First-principles data

substitutional Al on the Ta site 0.6 Å below the N-terminated ε-TaN(10-11) surface was studied in rev-vdW-DF2 (remark: this method missed its lab check on pure metals), where its Al-for-Ta substitution energy vs. solid aluminum and tantalum equals 0.28 eV and its energy of the impurity at this site relative to the same kind of site 3.7 Å deep (negative means more stable here) equals -1.56 eV. I<sub>i</sub> diffusion in TiAl<sub>3</sub> (titanium trialuminide) (space group No. 139) (ground state I_Al with the Al atom pushed out, fast axis, weakly anisotropic, p(HI) = p(H<sub>2</sub>) = 1 bar, infinite dilution, compound formation suppressed) was studied in RPBE + harmonic transition-state theory on rescaled r2SCAN geometries and vibrations (remark: not checked against measurements; the lowest interstitial has a host atom off its site, which may take a high barrier to reach; a lower, broken-up form of the interstitial isn't counted; the small cell strains the saddle, raising its energy; one saddle of the network is mostly a move of host atoms, with an assumed prefactor; a lower path may have been missed; reaching this path from the most stable site may cost more), where its common logarithm of the permeability coefficient in atoms per metre per second at 100 °C equals -82.8, its common logarithm of the permeability coefficient in atoms per metre per second at 400 °C equals -38.5 and its common logarithm of the permeability coefficient in atoms per metre per second at 800 °C equals -17.8. Cu_6 on Cl-terminated Si(100)-(2×1), one Cl per dimer atom (lowest-lying isomer found, unreacted with the support) was studied in GGA-PBEsol (remark: the same calculation in r2SCAN+rVV10 missed its lab check; an atom lies within the surface; includes the cost of raising sunken adatoms to the surface; a larger cell may hold a lower, longer shape; rests on an intact structure that is metastable against reacting with the surface), where its average adatom–adatom binding energy per atom of the cluster, isolated-adatom reference (positive = attractive) equals 0.38 eV and its detachment energy of one atom to an isolated adatom equals 0.44 eV. A Ti atom (bonded to 4 O, and to O of the surface) of intact adsorbed Ti(OEt)4 on hydroxylated α-Al2O3(0001), with 15.3 bridging OH per nm² (coverage 0.73 per nm²) was studied in r2SCAN ΔSCF on r2SCAN+rVV10 geometries (remark: not checked against measurements; less sure for a transition metal in a compound), where its initial-state part of the Ti 2p3/2 shift (relative to Ti bonded to 4 O in gaseous Ti(OEt)4) equals 0.73 eV. A Si atom (bonded to 3 Cl and Si) of intact adsorbed Si2Cl6 on bare Al(111) (coverage 0.91 per nm²) was studied in r2SCAN ΔSCF on r2SCAN+rVV10 geometries (remark: its lab check passed, but had no case like this; partly dissociated, with a bond stretched by over 18%; at best metastable, as a reacted form is lower), where its binding energy of the Si 2p3/2 photoemission line (zero at the Fermi level, calibrated using one measured line) equals 102.43 eV. Within r2SCAN+rVV10 with PBEsol's Born charges and ε∞, rock-salt MgO with 8 Be for Mg in 16 formula units (one quasi-random cell, stress-free, space group P1, pseudocubic axes a ≤ b ≤ c, single domain at 0 K and fixed strain) (remark: not checked against measurements; the rock-salt cell is probably only metastable; the rock-salt cell is far from its ideal form; r2SCAN+rVV10 misses the rise in permittivity seen in real (Be,Mg)O films) is found to have a large-signal ε<sub>r</sub> (E ∥ a, ±1 MV/cm) of 9.40, an electric-field-induced polarisation at 1 MV/cm along the stiffer of the ±a directions of 0.74 μC/cm2, an energy storage density (ESD) at 1 MV/cm in the stiffer of the ±a directions of 0.37 J/cm³, a polarization change ΔP along a under 1 MV/cm applied in the dielectrically softer sense of 0.75 μC/cm2 and an ESD at 1 MV/cm along a (softer bias polarity) of 0.37 J/cm³. Within HSE06-D3(BJ)//r2SCAN+rVV10, the etch step (*O)3Si(OSi(CH3)3) + HF(g) + H2O(g) → (*O)3SiF + H2O(g) + Si(CH3)3(OH)(g) (HF replacing OSi(CH3)3, with H2O as the proton's relay) on amorphous SiO2 with 2.1 OSiMe3 and 2.1 OH per nm² (at the Si that starts bonded to O at 1.59, O at 1.61, O at 1.65 and O at 1.65 Å, whose 1.59 Å bond breaks, 1.45 nm² cell) (remark: one patch of a glass that a learned potential made; one site of one small amorphous model) is found to have a calculated E<sub>gap</sub> (thin slab, incl. surface states, before reaction) of 6.50 eV, an E<sub>HOMO</sub> (slab, before reaction, vs. vacuum) of -7.68 eV and an E<sub>LUMO</sub> − E<sub>vac</sub> of the slab before reaction of -1.18 eV. Within r2SCAN+rVV10, the band of the Ti-O stretch of OH bonded to Ga and Ti (mixed with the Ga-O stretch of O bonded to Ga and Ti; one mode per cell) at the reacting site after the step O-H* + TiCl4 → O-TiCl3* + HCl on amorphous InGaZnO4 with 6.9 OH per nm² (1.2 nm² cell) (remark: one small patch, and a learned potential made the glass; the product may have lower forms) is found to have a ⟨d⟩ of the stretching bonds of 2.027 angstrom, a Cartesian force constant of the bonded pair projected onto the bond axis of 6.7 eV/Å² and a weight of the assigned motion in the band of 34 %. The reaction 1/2 O2(g) → O(surface) on pristine p(2×2)-reconstructed Si<sub>0.5</sub>Ge<sub>0.5</sub>(100) slab with tilted dimers after O adsorption at 9.8 per nm² (1.23 nm² surface cell) was studied in r2SCAN+rVV10 (remark: this method missed its lab check on metals; a rebuilt layer, which a real surface needn't reach; one random arrangement of the alloy), where its mean energy change of the reaction on going from zero to this coverage equals -4.20 eV and its mean energy change of the reaction on going from 6.5 nm⁻² to this coverage equals -4.25 eV. gaseous Co(CO)(NO)(py) (name: carbonyl(nitrosyl)(pyridine)cobalt) was studied in ωB97M-V//ωB97X-D3(BJ) (remark: spin-contaminated), where its energy change of the cation on relaxation from the neutral geometry equals -0.27 eV and its energy change of the anion on relaxation from the neutral geometry equals -0.26 eV. Within transition-state theory on HSE06-D3(BJ)//r2SCAN+rVV10, the reaction PH3(g) + Cl* → PH2* + HCl(g) (exchange with a surface group; the two bonds swap partners) at a surface Sn atom next to Ge on Cl-terminated Ge(001)-(2×1) (2.56 nm² surface cell) (remark: not checked against measurements) is found to have a log₁₀ of the rate of crossing the barrier from the gas, per free site, in s⁻¹, at p = 1 Torr and T = 300 °C of -1.4, a log₁₀ of the rate of crossing the barrier from the gas, per free site, in s⁻¹, at p = 1 Torr and T = 400 °C of -0.9, a log₁₀ of the rate of crossing the barrier from the gas, per free site, in s⁻¹, at p = 1 Torr and T = 500 °C of -0.4, a log10 of the rate constant in s⁻¹ from the adsorbed state at 300 °C of 7.1, a log10 of the rate constant in s⁻¹ from the adsorbed state at 400 °C of 7.9 and a log10 of the rate constant in s⁻¹ from the adsorbed state at 500 °C of 8.5. the reaction AlH3(N(CH3)3)* → AlH2(N(CH3)3)* + H* on Al/Ni-terminated NiAl(110) precovered with 2.4 dmap per nm² (1.64 nm² cell, dmap: 1-dimethylamino-2-propoxide) was studied in optB88-vdW//rev-vdW-DF2 (remark: the same calculation in rev-vdW-DF2 missed its lab check on clean surfaces' barriers; the layer has a lower arrangement that the search missed; any barrier to entering the layer is left out), where its apparent activation energy relative to the gas-phase reactant equals -1.66 eV.